DFT results

DFT-r2SCAN predicts that Hf3ZrN [Immm, No. 71] has a permittivity at 633 nm (ε1) of -2.9 and a permittivity at 633 nm (ε2) of 19.

r2SCAN+rVV10 gives Nb2RhTe6 [C2/m, No. 12] an interband ε2 (3 eV) of 12 and an interband ε2 (5 eV) of 8.7.